First-principles data

BeThN2 (I-42d), no spin by PBE => volume 12.1 Å³ per atom
CsSbOF4 (#74) by r2SCAN => volume 19.2 Å³ per atom
LiTlO2 (#141) by a search for the first decomposition (r2SCAN), in part estimated by learned potentials => first-step weight loss due to O2 release 3.9 %
Ca5Pb3 (#193) by r2SCAN => crystallographic density D_x 5.14 g/cm^3, decomposition energy ΔE_d (compound minus competing phases) 25 meV per atom, E_coh 3.04 eV/atom, electronic density of states at the Fermi level N(E_F) 0.73 per eV per atom
NaAuCl2 (I4/mcm) by r2SCAN => magnetic moment 0.00 μB/atom
LiMnCoGe (F-43m) by PBE => largest site-resolved magnetic moment 2.99 Bohr magnetons, magnetisation μ_0M 0.74 T, absolute spin polarisation at the Fermi level 100 %, energy by which FM order is favored over the best competing order 115 meV per magnetic atom
LiMnBO3 (lithium manganese borate) (#2) by r2SCAN+U => formation enthalpy -2.43 eV/atom
TlP4F (#11) by r2SCAN+rVV10 => G 19 GPa, E 48 GPa